First-principles data

| Formula | Space group | Case | Method | Remark | ¹¹B Fermi contact term A_iso [MHz] | Axial part b of the boron-11 hyperfine tensor (where A∥ = a + 2b) [MHz] |
|---|---|---|---|---|---|---|
| BN | F-43m | Mn on B's site, charge +2, spin 1, about Td symmetry, nucleus: B with 4 N at 1.56 to 1.57 Å, 3.63 Å from the atom with the most spin, mean of 6 alike | DFT-HSE06 | in a test radical the isotropic part was over 25% off the all-electron value | 0.27 | 0.62 |